Calculated properties

Na3CuAgAuC6 (Cm, #8) / PBEsol+SOC (remark: doubtful: it includes the strain energy of another functional's geometry) / energy of formation 0.4 eV per atom
Sb2Se3 (P2_1/m, #11) / r2SCAN meta-GGA / energy of formation -0.2 eV per atom [measured: Sb2Se3 (Pnma): formation enthalpy = -127.7 kJ/mol, or -0.2647 eV/atom (298 K)]
platinum iridium silicide Pt5IrSi3 (Amm2, #38) / MS-B86bl (remark: doubtful: it includes the strain energy of another functional's geometry) / energy of formation -0.6 eV per atom
MgHfO3 (R-3) / SevenNet-l3i5 (machine-learned potential) / energy of formation -3.2 eV per atom
Al-Ir-Zn compound AlIrZn2 (I-4m2, #119) / r²SCAN+SOC / energy of formation -0.4 eV per atom
Zr-Ir-Cu-Zn compound Zr3IrCu2Zn3 (P-62m, #189) / HSE06 hybrid DFT / energy of formation -0.3 eV per atom
hafnium zirconium arsenide Hf2Zr2As (P-3m1, #164) / BLYP / energy of formation -0.2 eV per atom
W2MoS3Se3 (Cm) / DFT-LDA (remark: doubtful: it includes the strain energy of another functional's geometry) / energy of formation -0.8 eV per atom
Hf-Au compound HfAu (P4/nmm, #129) / r2SCAN meta-GGA / energy of formation -0.6 eV per atom
Ca-Rh-Zn compound Ca2Rh3Zn (R-3m, #166) / DFT (PBEsol) / energy of formation -0.4 eV per atom
rubidium indium lutetium sulfide Rb2InLuS4 (P2/m, #10) / DFT-LDA (remark: doubtful: it includes the strain energy of another functional's geometry) / energy of formation -1.5 eV per atom
Sc-Rh-Cu compound ScRhCu4 (F-43m, #216) / DFT (PBEsol) / energy of formation -0.3 eV per atom
PbP2Te4 (R-3m, #166) / r²SCAN+rVV10 / energy of formation 0.1 eV per atom
CdSbP (I212121) / vdW-DF3-opt1 (remark: doubtful: it includes the strain energy of another functional's geometry) / energy of formation 0.0 eV per atom
ordered PbGe0.6Si0.4 (R3m, #160) / DFT-LDA (remark: doubtful: it includes the strain energy of another functional's geometry) / energy of formation 0.3 eV per atom
Li-Nb-Os-Pb compound LiNbOsPb (F-43m, #216) / DFT-LDA / energy of formation 0.0 eV per atom
ordered SrPdSb0.5As0.5 (C2/m, #12) / r²SCAN+rVV10 / energy of formation -1.0 eV per atom
Y2SbO2 (I4/mmm) / SCAN+rVV10 / energy of formation -3.1 eV per atom
Hf-Rh-Cd compound Hf4RhCd (P4/mmm, #123) / SG4 / energy of formation -0.4 eV per atom
LaRhAsO (P4/nmm, #129) / DFT (PBEsol) / energy of formation -2.0 eV per atom
Y-Cu-Al compound YCu4Al2 (I4/mmm, #139) / DFT (PBEsol) / energy of formation -0.4 eV per atom
indium gold antimonide InAu2Sb (R-3m, #166) / DFT (PBEsol) / energy of formation -0.1 eV per atom
La-Lu-Zn compound LaLu2Zn (P4mm, #99) / N12 / energy of formation -0.1 eV per atom
titanium tantalum silicide TiTa2Si6 (C222, #21) / r²SCAN+SOC / energy of formation -0.5 eV per atom